Simulation summary

[rev-vdW-DF2] SiH3N(CH3)2 on Si-terminated TaSi2(10-12) (remark: some starts fell apart, so it may be short-lived): shortest N-Si distance (adsorbate N, surface Si) = 1.98 Å, shortest bond from adsorbate Si to surface Si = 2.57 Å, shortest Si-Ta distance (adsorbate Si, surface Ta) = 2.61 Å, shortest H-Ta distance (adsorbate H, surface Ta) = 1.88 Å, intra-adsorbate C–N bond length = 1.48 Å, intra-adsorbate N–Si bond length = 1.90 Å
[r²SCAN+rVV10] SiMe3(NMe2) adsorbed on α-cristobalite SiO2(101) with 4.9 F per nm², coverage 0.61 per nm², intact: shortest adsorbate–surface N–Si distance = 2.07 Å, maximum change in Si–N bond length upon adsorption = 0.120 Å, maximum change in C–N bond length upon adsorption = 0.043 Å, maximum change in Si–C bond length upon adsorption = -0.019 Å
[rev-vdW-DF2] N(CH3)2 adsorbate on the silicon-terminated (112) face of tetragonal-phase WSi2: shortest N-Si distance (adsorbate N, surface Si) = 1.73 Å, max. C-H bond length (adsorbate) = 1.11 Å, max. C-N bond length (adsorbate) = 1.46 Å
[rev-vdW-DF2] CH3NCNCH3 adsorbed on Si-terminated CoSi2(111) precovered with 5.4 Cl per nm², 1.12 nm² cell (remark: the surface itself rearranges; the layer has a lower arrangement that the search missed): shortest N-Si distance (adsorbate N, surface Si) = 1.80 Å, shortest C-Co distance (adsorbate C, surface Co) = 1.95 Å, shortest C-Si distance (adsorbate C, surface Si) = 2.33 Å, max. C-N bond length (adsorbate) = 1.47 Å
[rev-vdW-DF2] CH3NH adsorbed on Ni/Si-terminated NiSi(010) (axes b < a < c): shortest N-Si distance (adsorbate N, surface Si) = 1.94 Å, intra-adsorbate C–H bond length = 1.10 Å, intra-adsorbate C–N bond length = 1.49 Å, intra-adsorbate N–H bond length = 1.03 Å
[r²SCAN+rVV10] pyridine adsorbed on amorphous Si3N4 with 4.3 NH2 and 4.3 NH per nm², coverage 0.86 per nm², intact (remark: one small patch, and a learned potential made the glass; the surface is metastable, as it has a lower form): shortest adsorbate–surface N–Si distance = 2.17 Å
[rev-vdW-DF2] HN(CH3)2 on Si-terminated NiSi2(111): shortest N-Si distance (adsorbate N, surface Si) = 2.02 Å, intra-adsorbate C–N bond length = 1.49 Å
[rev-vdW-DF2] atomic N adsorbed on Si/Ti-terminated C54-TiSi2(131) (axes a < b < c): shortest N-Si distance (adsorbate N, surface Si) = 1.73 Å, shortest N-Ti distance (adsorbate N, surface Ti) = 1.96 Å
[rev-vdW-DF2] SiCl2N(CH3)2 on Si-terminated MnP-type RhSi(011), axes b < a < c: shortest N-Si distance (adsorbate N, surface Si) = 1.95 Å, shortest Si-Rh distance (adsorbate Si, surface Rh) = 2.29 Å, shortest bond from adsorbate Si to surface Si = 2.76 Å, intra-adsorbate C–N bond length = 1.49 Å, intra-adsorbate N–Si bond length = 1.91 Å, max. Si-Cl bond length (adsorbate) = 2.11 Å
[rev-vdW-DF2] HN(CH3)2(ads) on Si-terminated t-MoSi2(112) with preadsorbed Si (14.5 nm⁻²), 1.24 nm² cell (remark: the surface itself rearranges; the layer rearranges into a higher form than its reference, and a lower one may exist; the layer is metastable): shortest N-Si distance (adsorbate N, surface Si) = 1.99 Å, intra-adsorbate C–N bond length = 1.49 Å
[r²SCAN+rVV10] NH3 adsorbed on Si(100)-(2×1), with one Cl on each dimer atom, coverage 0.85 per nm², intact: shortest adsorbate–surface N–Si distance = 2.18 Å, shortest N-H···Cl hydrogen bond length, from adsorbate H to acceptor Cl = 2.42 Å, maximum change in N–H bond length upon adsorption = 0.006 Å
[rev-vdW-DF2] CH3N adsorption on Ni-terminated δ-Ni2Si(100), axes ordered b < a < c: shortest N-Si distance (adsorbate N, surface Si) = 1.75 Å, shortest N-Ni distance (adsorbate N, surface Ni) = 1.91 Å, intra-adsorbate C–H bond length = 1.10 Å, intra-adsorbate C–N bond length = 1.46 Å
[r²SCAN+rVV10] NH2 adsorbed on Si0.5Ge0.5(100), with OH on each dimer's Si and H on its Ge, on alternate sides of the row, coverage 0.82 per nm², intact (remark: one random arrangement of the alloy; at best metastable, as a reacted form is lower in r2SCAN+rVV10; a bond of the surface opens): shortest adsorbate–surface N–Si distance = 1.72 Å, maximum change in N–H bond length upon adsorption = -0.015 Å
[rev-vdW-DF2] NO on Co/Si-terminated CoSi(100) with 15.4 preadsorbed Si atoms per nm², 1.17 nm² cell (remark: the surface itself rearranges): shortest N-Si distance (adsorbate N, surface Si) = 1.75 Å, shortest O-Si distance (adsorbate O, surface Si) = 1.70 Å, intra-adsorbate N–O bond length = 1.46 Å
[rev-vdW-DF2] SiI3N(CH3)2 on Si-terminated Mo3Si(110) (remark: an adsorbate has partly split): shortest N-Si distance (adsorbate N, surface Si) = 1.99 Å, shortest bond from adsorbate Si to surface Si = 2.70 Å, shortest I-Mo distance (adsorbate I, surface Mo) = 2.88 Å, shortest I-Si distance (adsorbate I, surface Si) = 2.66 Å, max. C-N bond length (adsorbate) = 1.50 Å, intra-adsorbate N–Si bond length = 2.04 Å
[rev-vdW-DF2] NH2 adsorbed at the (011) face of IrSi with Si termination (axis convention b < a < c): shortest N-Si distance (adsorbate N, surface Si) = 1.72 Å, intra-adsorbate N–H bond length = 1.02 Å